r2SCAN+rVV10 gives the etch step *Ir + *OH + HBr(g) → *Ir-Br + H2O(g) (HBr turning OH into H2O; once the site has reacted with 1 HBr) on Ir(111), with a quarter layer of O in fcc hollows (2×2) (simulation cell with a 1.02 nm² cross-section parallel to the surface) (remark: the reference surface relaxed to a lower form) a bond length of the newly formed Ir–Br bond in the product state of 2.56 angstrom.